Computed values

Formula; Symmetry; System; Functional; Result
Sr2Mn2OTe2F2; I4/mmm; on the lattice of Sr2Mn2OSe2F2; DFT (LDA); "density of states within about 0.2 eV of the Fermi level 0.204 states/eV per atom; largest spin moment on one atom 3.817 μB"
Zn2HgMg2Se5; R3m; uniaxial [11-20] strain of +3%; PET-OMat-S+D3(BJ) (machine-learned potential); volume 25 Å³ per atom
bismuth antimonate; I41/a; -; DFT (LDA); hole mass (harmonic mean over directions) 1.357 m_e
CdCa4Ba; P4/mmm; +3% (001) biaxial strain, out-of-plane dimension fixed; DFT-HSE06; lowest optical phonon at the zone centre (negative if imaginary) 37.27 cm⁻¹